Simulation summary

- bare Cu(100) surface, recoil ejection of Cu from the surface, velocity given to the outermost Cu at 50° to the outward normal, random open azimuth, bonded to the surface through 8 Cu–Cu bonds, 1.01 nm² cell, T = 0 K: DFT (r2SCAN) average Cu–Cu bond distance to the substrate before the kick 2.50 Å, Bader effective charge of the struck copper atom before momentum transfer -0.02 e, pre-recoil average Bader net charge of the copper atoms bonded to it 0.00 e